Calculations on the reaction Ir(MeCp)(cod)* → Ir(cyclo[CCH2CH2CHCHCH2CH2CH])(MeCp)* + H* on Ir(211) precovered with 1.1 (MeCp) per nm² (1.82 nm² cell, cod: 1,5-cyclooctadiene) with RPBE//rev-vdW-DF2 (remark: it binds differently on the clean surface) yield a ΔE$_a$,app (covered − clean), with gas-phase reference states of 0.97 eV.